Simulation summary

With r²SCAN ΔSCF, we obtain for a Zn atom (neighbours O at 1.93, 1.94, 1.94 and 2.05 Å; nearest metal Zn at 3.06 Å) in low-density a-InGaZnO4 (ρ = 5.53 g/cm³) (undefected host, quenched structure no. 5) (remark: not checked against measurements; a learned potential made the glass) a Zn 2p core-level binding energy shift relative to the Zn average in the defect-free film of -0.25 eV.